With r2SCAN shifted to the HSE06 gap with spin–orbit coupling, we obtain for Y3Au3Bi4 (I-43d) a 589 nm absorption coefficient due to k-conserving transitions of 69 per μm and an ideal solar cell efficiency for a 0.5 μm thick absorber with direct absorption only of 15.4 %. With r2SCAN shifted to the HSE06 gap, we obtain for Co2MnSe4 (Fd-3m) a 589 nm absorption coefficient due to k-conserving transitions of 15 per μm and an ideal solar cell efficiency for a 0.5 μm thick absorber with direct absorption only of 14.1 %. With r2SCAN shifted to the HSE06 gap, we obtain for Zn3P2 (Ia-3) a 589 nm absorption coefficient due to k-conserving transitions of 2.2 per μm and an ideal solar cell efficiency for a 0.5 μm thick absorber with direct absorption only of 10.3 %. With r2SCAN shifted to the HSE06 gap, we obtain for GaTi4Se4S4 (F-43m) a 589 nm absorption coefficient due to k-conserving transitions of 2.1 per μm and an ideal solar cell efficiency for a 0.5 μm thick absorber with direct absorption only of 21.5 %. With r2SCAN shifted to the HSE06 gap, we obtain for MnRh5S8 (F-43m) a 589 nm absorption coefficient due to k-conserving transitions of 47 per μm and an ideal solar cell efficiency for a 0.5 μm thick absorber with direct absorption only of 26.8 %. With r2SCAN+rVV10 shifted to the HSE06 gap, we obtain for Rb2TcI6 (Fm-3m) a 589 nm absorption coefficient due to k-conserving transitions of 2.9 per μm and an ideal solar cell efficiency for a 0.5 μm thick absorber with direct absorption only of 19.5 %. With r2SCAN shifted to the HSE06 gap, we obtain for Ho3YN4 (Pm-3m) a 589 nm absorption coefficient due to k-conserving transitions of 20 per μm and an ideal solar cell efficiency for a 0.5 μm thick absorber with direct absorption only of 22.0 %. Calculations on CrPSe (P2_13) with r2SCAN shifted to the HSE06 gap yield a 589 nm absorption coefficient due to k-conserving transitions of 1.2 per μm and an ideal solar cell efficiency for a 0.5 μm thick absorber with direct absorption only of 17.4 %. Calculations on NaPrTe2 (Fd-3m) with r2SCAN+rVV10 shifted to the HSE06 gap yield a 589 nm absorption coefficient due to k-conserving transitions of 0.65 per μm and an ideal solar cell efficiency for a 0.5 μm thick absorber with direct absorption only of 17.0 %. Calculations on FeN (F-43m) with r2SCAN shifted to the HSE06 gap yield a 589 nm absorption coefficient due to k-conserving transitions of 0.00 per μm and an ideal solar cell efficiency for a 0.5 μm thick absorber with direct absorption only of 7.3 %. With r2SCAN+U shifted to the HSE06 gap, we obtain for CoRh2O4 (Fd-3m) a 589 nm absorption coefficient due to k-conserving transitions of 0.00 per μm and an ideal solar cell efficiency for a 0.5 μm thick absorber with direct absorption only of 7.9 %. Calculations on TiRuOsGe (F-43m) with r2SCAN shifted to the HSE06 gap yield a 589 nm absorption coefficient due to k-conserving transitions of 11 per μm and an ideal solar cell efficiency for a 0.5 μm thick absorber with direct absorption only of 13.2 %.